{"compound": "SiTe", "space_group": "Cmc2₁", "method": "optPBE-vdW", "calculated E_gap [eV]": 0.3, "observed": "SiTe (amorphous): optical gap 1.24 eV (mobility edge to mobility edge transition, pump-probe reflectivity)"}
{"compound": "TiCu₂Al", "space_group": "P2/m", "system": "neutral Al on the Ti site (Al_Ti), 36-atom host supercell", "method": "SOGGA", "mean density of states in a window of roughly ±0.4 eV centred on E_F [states/eV per atom]": 0.754}
{"compound": "GeBi4Te7", "space_group": "P-3m1", "system": "Sb substituting for Bi (site 2 of 2), 1 in 12", "method": "rVV10", "substitution energy E_sub [eV]": 0.3}
{"compound": "CoPd₂", "space_group": "Immm", "method": "PBEsol+SOC", "mean density of states in a window of roughly ±0.2 eV centred on E_F [states/eV per atom]": 0.967, "maximum site-projected spin moment [μ_B]": 2.011, "largest magnitude of the atomic orbital moment μ_L [μ_B]": 0.109}